Simulation summary

Ni [I4/mmm] | r²SCAN | Bader partial charge averaged over Ni sites 0.00 e